First-principles data

otherwise clean Si(001)-2×1 under +3.0% in-plane strain, reaction PH2* → PH* + H* (decomposition of an adsorbed fragment; the group's H moves to a surface Si atom that is two bonds from its site, and its P atom bonds to a surface Si atom that is two bonds from its site) at the two atoms of one dimer (Si-PH2 and Si-H), 2.51 nm² cell
functional: transition-state theory on r2SCAN+rVV10
remark: this method missed its lab check on barriers; a bare dimer is flat rather than buckled in some state; a spin crossing wasn't calculated; on this stretched face a flat dimer may be lower
log k (base 10, s⁻¹) relative to the beginning of the reaction pathway, T = 400 °C: 6.8
log k (base 10, s⁻¹) relative to the beginning of the reaction pathway, T = 600 °C: 8.1
log k (base 10, s⁻¹) relative to the beginning of the reaction pathway, T = 800 °C: 8.9
log k (base 10, s⁻¹) relative to the beginning of the reaction pathway, T = 1000 °C: 9.4

H-covered Si(001)-2×1, with one Ge atom just under the site, reaction H* + H* → H2(g) (recombinative desorption) at the two atoms of one dimer (Si-H and Si-H), 2.36 nm² cell
functional: transition-state theory on r2SCAN+rVV10
remark: this method missed its lab check on barriers
log10[k(400 °C)/s⁻¹]: -6.2
log10[k(600 °C)/s⁻¹]: -1.7
log10[k(800 °C)/s⁻¹]: 1.2
log10[k(1000 °C)/s⁻¹]: 3.1

amorphous SiO2 with 4.1 OH per nm², reaction O-H* + SiPh(OMe)3 → O-SiPh(OMe)2* + MeOH (first ligand exchange), 1.45 nm² cell
functional: transition-state theory on r2SCAN+rVV10
remark: this method missed its lab check on barriers; one patch of a glass that a learned potential made
log10(k/s⁻¹) from the adsorbed state at 100 °C: -4.1
log10(k/s⁻¹) from the adsorbed state at 200 °C: -0.6
log10(k/s⁻¹) from the adsorbed state at 300 °C: 1.7
log10(k/s⁻¹) from the adsorbed state at 400 °C: 3.3